Computed values

Compound & Space group & Method & Result \\
\hline
magnesium dititanate & P2$_{1}$ & r2SCAN meta-GGA & electron density of states mass 5.7 m_e; effective density of conduction states at 300 K 3.4e+20 per cm³; distance to the next conduction band 0.00 eV; hole mass 3.1 m_e; hole density of states mass 3.5 m_e; effective density of valence states at 300 K 1.6e+20 per cm³ \\
Hg$_{2}$MgTe$_{3}$ & Cmc2$_{1}$ & r2SCAN+rVV10 & electron density of states mass 0.081 m_e; effective density of conduction states at 300 K 5.7e+17 per cm³; distance to the next conduction band 0.72 eV; hole mass 0.84 m_e; hole density of states mass 1.3 m_e; effective density of valence states at 300 K 3.5e+19 per cm³ \\
LaCu2CmO4 & P-3m1 & r2SCAN meta-GGA & electron density of states mass 2.4 m_e; effective density of conduction states at 300 K 9.5e+19 per cm³; distance to the next conduction band of its spin 0.00 eV; hole mass 17 m_e; hole density of states mass 11 m_e; effective density of valence states at 300 K 9.6e+20 per cm³ \\
C$_{13}$H$_{12}$N$_{4}$O & P2$_{1}$ & r2SCAN+rVV10 & electron density of states mass 8.1 m_e; effective density of conduction states at 300 K 5.8e+20 per cm³; distance to the next conduction band 0.00 eV; hole mass 11 m_e; hole density of states mass 9.5 m_e; effective density of valence states at 300 K 7.4e+20 per cm³ \\
DyK$_{3}$La$_{2}$Te$_{6}$ & C2/m & r2SCAN+rVV10 & electron density of states mass 1.4 m_e; effective density of conduction states at 300 K 4.2e+19 per cm³; distance to the next conduction band 0.15 eV; hole mass 0.70 m_e; hole density of states mass 1.2 m_e; effective density of valence states at 300 K 3.5e+19 per cm³ \\
LiO$_{7}$P$_{2}$W & P2$_{1}$ & r2SCAN+U & electron density of states mass 0.32 m_e; effective density of conduction states at 300 K 4.6e+18 per cm³; distance to the next conduction band of its spin 1.03 eV; distance to the conduction bottom of the other spin 0.31 eV; hole mass 14 m_e; hole density of states mass 11 m_e \\
C6H4CuNO2 & Fdd2 & r2SCAN+rVV10 & electron density of states mass 2.4 m_e; effective density of conduction states at 300 K 9.6e+19 per cm³; distance to the next conduction band 0.00 eV; hole mass 4.9 m_e; hole density of states mass 6.2 m_e; effective density of valence states at 300 K 3.8e+20 per cm³ \\
C$_{12}$H$_{16}$CoN$_{2}$O$_{6}$ & C2/c & r2SCAN+rVV10 & electron density of states mass 14 m_e; effective density of conduction states at 300 K 1.4e+21 per cm³; distance to the next conduction band of its spin 0.49 eV; hole mass 49 m_e; hole density of states mass 15 m_e; effective density of valence states at 300 K 1.5e+21 per cm³ \\
CaSn2Se3 & Immm & r2SCAN+rVV10 & electron density of states mass 0.45 m_e; effective density of conduction states at 300 K 7.6e+18 per cm³; distance to the next conduction band 0.58 eV; hole mass 0.16 m_e; hole density of states mass 0.29 m_e; effective density of valence states at 300 K 3.9e+18 per cm³ \\
MgSn$_{5}$Te$_{6}$ & C2/m & r2SCAN+rVV10 & electron density of states mass 0.23 m_e; effective density of conduction states at 300 K 2.8e+18 per cm³; distance to the next conduction band 0.85 eV; hole mass 0.10 m_e; hole density of states mass 0.11 m_e; effective density of valence states at 300 K 9e+17 per cm³ \\
Rb2OsBr4Cl2 & C2/m & r2SCAN+rVV10 & electron density of states mass 8.1 m_e; effective density of conduction states at 300 K 5.8e+20 per cm³; distance to the next conduction band of its spin 0.00 eV; hole mass 3.9 m_e; hole density of states mass 8.1 m_e; effective density of valence states at 300 K 5.7e+20 per cm³ \\
Ag$_{2}$Cl$_{6}$InLi & R3 & r2SCAN meta-GGA & electron density of states mass 0.45 m_e; effective density of conduction states at 300 K 7.7e+18 per cm³; distance to the next conduction band 1.64 eV; hole mass 5.0 m_e; hole density of states mass 6.9 m_e; effective density of valence states at 300 K 4.5e+20 per cm³ \\
C13H14Cl2N2Zn & P21/m & r2SCAN+rVV10 & electron density of states mass 2.7 m_e; effective density of conduction states at 300 K 1.1e+20 per cm³; distance to the next conduction band 0.10 eV; hole mass 22 m_e; hole density of states mass 17 m_e; effective density of valence states at 300 K 1.7e+21 per cm³ \\
C$_{12}$H$_{16}$N$_{2}$OS & P$\bar{1}$ & r2SCAN+rVV10 & electron density of states mass 4.8 m_e; effective density of conduction states at 300 K 2.7e+20 per cm³; distance to the next conduction band 0.18 eV; hole mass 40 m_e; hole density of states mass 16 m_e; effective density of valence states at 300 K 1.6e+21 per cm³ \\
C$_{8}$H$_{12}$N$_{6}$NiO$_{6}$ & P2$_{1}$/c & r2SCAN+rVV10 & electron density of states mass 12 m_e; effective density of conduction states at 300 K 1e+21 per cm³; distance to the next conduction band of its spin 0.14 eV; hole mass within layers 44 m_e; hole density of states mass 13 m_e; effective density of valence states at 300 K 1.2e+21 per cm³ \\
Br$_{8}$In$_{3}$PbTl$_{3}$ & R$\bar{3}$m & r2SCAN+rVV10 & electron density of states mass 0.30 m_e; effective density of conduction states at 300 K 4.1e+18 per cm³; distance to the next conduction band 0.15 eV; hole mass 0.41 m_e; hole density of states mass 0.75 m_e; effective density of valence states at 300 K 1.6e+19 per cm³ \\
C$_{27}$H$_{20}$Br$_{2}$O$_{3}$ & P1 & r2SCAN+rVV10 & electron density of states mass 17 m_e; effective density of conduction states at 300 K 1.7e+21 per cm³; distance to the next conduction band 0.38 eV; hole mass 15 m_e; hole density of states mass 10 m_e; effective density of valence states at 300 K 8.3e+20 per cm³ \\
Ac$_{2}$At$_{2}$Sn & R$\bar{3}$m & r2SCAN+rVV10 & electron density of states mass 2.1 m_e; effective density of conduction states at 300 K 7.5e+19 per cm³; distance to the next conduction band 1.61 eV; hole mass 1.4 m_e; hole density of states mass 3.7 m_e; effective density of valence states at 300 K 1.8e+20 per cm³ \\
AgHfRbS$_{2}$Se & P2$_{1}$/m & r2SCAN+rVV10 & electron density of states mass 1.0 m_e; effective density of conduction states at 300 K 2.6e+19 per cm³; distance to the next conduction band 0.30 eV; hole mass 0.96 m_e; hole density of states mass 1.6 m_e; effective density of valence states at 300 K 5.2e+19 per cm³ \\
Cs$_{2}$GeO$_{13}$P$_{4}$ & P$\bar{1}$ & r2SCAN meta-GGA & electron density of states mass 0.80 m_e; effective density of conduction states at 300 K 1.8e+19 per cm³; distance to the next conduction band 0.06 eV; hole mass 40 m_e; hole density of states mass 15 m_e; effective density of valence states at 300 K 1.5e+21 per cm³ \\
Ag$_{3}$Hg$_{2}$In$_{3}$Te$_{8}$ & P$\bar{4}$ & r2SCAN+rVV10 & electron density of states mass 0.039 m_e; effective density of conduction states at 300 K 2e+17 per cm³; distance to the next conduction band 1.45 eV; hole mass 0.47 m_e; hole density of states mass 0.68 m_e; effective density of valence states at 300 K 1.4e+19 per cm³ \\
Rb3BeF5 & I4/mcm & r2SCAN meta-GGA & electron density of states mass 0.50 m_e; effective density of conduction states at 300 K 8.9e+18 per cm³; distance to the next conduction band 2.22 eV; hole mass 4.1 m_e; hole density of states mass 20 m_e; effective density of valence states at 300 K 2.2e+21 per cm³ \\
Cl$_{8}$Li$_{2}$Mg$_{3}$ & C2/m & r2SCAN meta-GGA & electron density of states mass 0.41 m_e; effective density of conduction states at 300 K 6.6e+18 per cm³; distance to the next conduction band 1.37 eV; hole mass 2.2 m_e; hole density of states mass 4.4 m_e; effective density of valence states at 300 K 2.3e+20 per cm³ \\
HgRbTe$_{3}$Tm & Cmcm & r2SCAN+rVV10 & electron density of states mass 0.41 m_e; effective density of conduction states at 300 K 6.7e+18 per cm³; distance to the next conduction band 0.44 eV; hole mass 0.41 m_e; hole density of states mass 0.64 m_e; effective density of valence states at 300 K 1.3e+19 per cm³ \\
Fr2NaAcI6 & Fm-3m & r2SCAN+rVV10 & electron density of states mass 0.58 m_e; effective density of conduction states at 300 K 1.1e+19 per cm³; distance to the next conduction band 0.01 eV; hole mass 1.5 m_e; hole density of states mass 6.0 m_e; effective density of valence states at 300 K 3.6e+20 per cm³ \\
Li$_{3}$Mn$_{2}$S$_{6}$Ta & C2/m & r2SCAN meta-GGA & electron density of states mass 1.8 m_e; effective density of conduction states at 300 K 6e+19 per cm³; distance to the next conduction band of its spin 0.35 eV; hole mass 0.61 m_e; hole density of states mass 0.59 m_e; effective density of valence states at 300 K 1.1e+19 per cm³ \\
CdCeK$_{2}$S$_{4}$ & P2/m & r2SCAN+rVV10 & electron density of states mass 34 m_e; effective density of conduction states at 300 K 4.9e+21 per cm³; distance to the next conduction band 0.00 eV; hole mass 1.4 m_e; hole density of states mass 2.3 m_e; effective density of valence states at 300 K 8.7e+19 per cm³ \\
CrLuO$_{4}$ & I4$_{1}$22 & r2SCAN+U & electron density of states mass 6.0 m_e; effective density of conduction states at 300 K 3.6e+20 per cm³; distance to the next conduction band of its spin 0.28 eV; distance to the conduction bottom of the other spin 0.66 eV; hole mass 5.4 m_e; hole density of states mass 9.4 m_e \\
C$_{16}$H$_{12}$Br$_{2}$CuN$_{2}$O$_{2}$ & P$\bar{1}$ & r2SCAN+rVV10 & electron density of states mass 19 m_e; effective density of conduction states at 300 K 2.1e+21 per cm³; distance to the next conduction band of its spin 0.25 eV; hole density of states mass 18 m_e; effective density of valence states at 300 K 1.9e+21 per cm³; distance to the next valence band of its spin 0.06 eV \\
CeCs$_{2}$O$_{3}$ & Cmc2$_{1}$ & r2SCAN meta-GGA & electron density of states mass 43 m_e; effective density of conduction states at 300 K 7.2e+21 per cm³; distance to the next conduction band 0.00 eV; hole mass 6.1 m_e; hole density of states mass 12 m_e; effective density of valence states at 300 K 1.1e+21 per cm³ \\
F$_{2}$O$_{5}$Rb$_{12}$ & C2/m & r2SCAN+rVV10 & electron density of states mass 0.41 m_e; effective density of conduction states at 300 K 6.5e+18 per cm³; distance to the next conduction band 1.27 eV; hole mass 7.3 m_e; hole density of states mass 8.0 m_e; effective density of valence states at 300 K 5.7e+20 per cm³ \\
SrYInBr6 & P-31c & r2SCAN+rVV10 & electron density of states mass 2.7 m_e; effective density of conduction states at 300 K 1.1e+20 per cm³; distance to the next conduction band 0.06 eV; hole mass 0.78 m_e; hole density of states mass 0.74 m_e; effective density of valence states at 300 K 1.6e+19 per cm³ \\